Computed values

vacancy-compensated La-doped Pca2₁ ZrO2, La on 6.25% of cation sites and vacancies on 1.56% of O sites, εxx = εyy = +2% referred to the polar phase's (111) plane, this phase's own lowest-energy orientation, one SQS realization, Zr30La2O63 / r²SCAN (remark: not checked against measurements) / energy relative to the polar Pca21 film: 0.0 meV per formula unit